| Crystal | System | Theory | Remark | Shortest hydrogen–zirconium distance, from the molecule to the surface [Å] | sum of the Bader net atomic charges over the adsorbed molecule [e] |
|---|---|---|---|---|---|
| hydroxylated monoclinic ZrO2(-111), with 4.5 bridging OH per nm², carrying the product of Mo(C6H6)2 → Mo(C6H6)* + C6H6 | H2 adsorbed, 1.33 nm² of surface per supercell | r2SCAN+rVV10 | the precursor's own reaction is doubtful | 3.29 | -0.01 |